Computed values

ThMn₂Co₃ in No. 191 by DFT-r2SCAN → bulk modulus K 128 GPa
Sc₃MgNi₄ in No. 166 by DFT-r2SCAN → G-modulus 47 GPa, Young's modulus (Y) 123 GPa
Ag₂HfTe₃ in No. 12 by DD-r²SCANH with spin-orbit coupling → difference between the lowest direct and fundamental band gaps (E_dir − Eg) in DD-r2SCANH 0.13 eV
BaY₂O₄ in No. 62 by r²SCAN0 → average volume per atom 15.4 A^3/atom
gahnite (ZnAl₂O₄) by DFT-HSE06 → formation energy per atom -2.76 eV atom⁻¹; vs experiment: formation enthalpy = -2071.1 kJ/mol (cubic, 298 K)
AlB2-type TiB₂ in No. 191 by phonons alone in r²SCAN, at 300 K → electron MFP at 300 K (r²SCAN, incl. SOC correction if any) 37.8 nm, phonon-limited electrical resistivity at 300 K 6.69 μΩ-cm; vs experiment: resistivity = 7 μΩ cm
Li₂VF₄ in No. 74 by r²SCAN+U, from the elastic constants → vL (polycrystal) 5.58 km s⁻¹, shear-wave speed in the polycrystal 2.90 km s⁻¹, elastic Debye temperature 439 K
Sc6NiTe2 in P-62m by Meep, on r²SCAN → wire-grid PER at 365 nm 24.7 dB, 365 nm transmittance as a wire-grid polarizer 65 %
TaB in No. 63 by the Boltzmann equation for a metal (on r²SCAN's electron-phonon coupling, with PBEsol's spin-orbit correction) → electron MFP at 300 K 16.5 nm, phonon-limited electrical resistivity at 300 K 11.14 μΩ-cm, ρ(300 K) for 8 nm × 8 nm wire (r2SCAN, SOC-corrected where applicable) 26.0 μΩ-cm, r2SCAN Drude scattering time τ of electrons at 300 K, including any SOC correction 21.0 fs, r2SCAN electrical resistivity anisotropy ratio (max/min, including any SOC correction) 1.48, ρph(300 K) along the best-conducting direction (r2SCAN, SOC-corrected where applicable) 9.93 μΩ-cm; vs experiment: resistivity = 100 μΩ cm (orthorhombic, 298 K)
KCuZnTe₂ (105) surface in No. 119 by r²SCAN+rVV10 → surface energy σ 0.35 J/m^2
ZrSnO₄ in No. 65 by strained cells' stresses (r²SCAN) → longitudinal elastic modulus (AMSET input) 340 GPa
MgCd₄Te₅ in No. 119 by DFT-HSE06 → calculated smallest direct band-gap energy Eg,dir 1.79 eV, density 5.28 g/cm3, ΔE vs. competing phases 2 meV per atom